DFT results

Q: What does spin-polarised G₀W₀@HSE06 (with r²SCAN+U's spin-orbit coupling added) give for perovskite MnVO3 [No. 62]?
A: The splitting of the conduction edge between the spins by G0W0 from HSE06 with spin-orbit coupling is 0.00 eV, the band gap by G0W0 from HSE06 with spin-orbit coupling is 1.66 eV and the margin from the conduction edge up to the lowest empty d level by G0W0 from HSE06 with spin-orbit coupling is 0.00 eV.

Q: What does r2SCAN give for half-Heusler LiInGe [F-43m]?
A: The volume is 21 Å³/atom.

Q: What does r2SCAN give for YScSi [No. 139]?
A: The density is 3.91 g/cm³, the energy above competing phases is -26 meV/atom, the cohesive energy is 5.01 eV/atom and the states at Fermi level is 0.54 per eV per atom.

Q: What does r2SCAN give for Sc4TaN5 [I4/m]?
A: The net moment is 0.0 μB/atom.

Q: What does r2SCAN give for the SmPt2Si2(111) surface [No. 129]?
A: The surface energy is 1.5 J/m2.

Task: estimate the r2SCAN result for CsCl-type PdCu.
Answer: bulk modulus 174 GPa

Q: What does r2SCAN give for KSr4(BO3)3 [No. 40]?
A: The net moment is 0.0 μB/atom.

As measured, YF3 (Pnma) has a cohesive energy of 6.14 eV per atom (heats of formation). As measured, YF3 (orthorhombic YF3 type, Pnma) has a density of 5.069 g/cm³ (X-ray density, X-ray diffraction).
Q: What does r²SCAN+rVV10 give for YF3 (yttrium fluoride) [No. 221]?
A: The density is 2.96 g/cm³, the energy above competing phases is 165 meV/atom and the cohesive energy is 6.13 eV/atom.

Q: What does r2SCAN give for Cs2CrSe3 [Cmcm]?
A: The net moment is 0.3 μB/atom.

Q: What does the Wannier-Mott model (on r²SCAN's masses and permittivity) give for Mg2GaSbN4 [Pmn21] (remark: by the Wannier-Mott model)?
A: The computed binding energy of the exciton that the optical gap counts is 0.07 eV.

Task: estimate the r2SCAN result for the Pt2In3(10-10) surface [No. 164].
Answer: surface energy 1.0 J/m2

Q: What does r²SCANh give for Mg3Ga2Se6 [No. 146]?
A: The net moment is 0.0 μB/atom.

Q: What does r²SCAN+rVV10 give for KNa2YBr6 [No. 146]?
A: The shear modulus is 7 GPa and the Young's modulus is 18 GPa.

Q: What does r2SCAN give for SrCaH4 [P21/m]?
A: The net moment is 0.0 μB/atom.

Q: What does r²SCAN+rVV10 give for CuNbF6 [No. 148]?
A: The volume is 13 Å³/atom.

Q: What does r2SCAN give for the Ba10Gd2Y3Cu15O35(010) surface [No. 10]?
A: The surface energy is 0.8 J/m2.